{"formula": "a bilayer of GaSe-type In2SeTe (Se-In-In-Te from the bottom) with its upper layer shifted 5/6 of the cell's long diagonal from AbbA AccA stacking", "case": "sites lettered from the bottom, anions in capitals, AbbA BaaB is at 1/3", "xc": "r2SCAN+rVV10", "remark": "not checked against measurements", "ΔE relative to AbbA BaaB stacking [meV per unit cell]": 58.90, "interlayer gap Δz between the interfacial atomic planes [angstrom]": 3.713, "electrostatic potential of the top vacuum region relative to the bottom one [mV]": 556.7}